DFT results

DFT-PBEsol gives fcc Cu with interstitial B at its Σ5 (210)[001] symmetric tilt grain boundary (0.14 nm² of GB area per B atom, stretched perpendicular to the GB plane at 0 K, in-plane lattice parameters fixed, bicrystal of 30 sites, 3.6 Å minimum width, GBs 12 Å apart, strain measured from the undoped bicrystal length, tension taken as positive) a σ_nn(ε = 0%) of -4.1 GPa, a σ_nn(ε = 3%) of 2.8 GPa, a σ_nn(ε = 6%) of 8.6 GPa, a σ_nn(ε = 9%) of 13.3 GPa, a σ_nn(ε = 12%) of 16.7 GPa and a σ_nn(ε = 15%) of 18.9 GPa.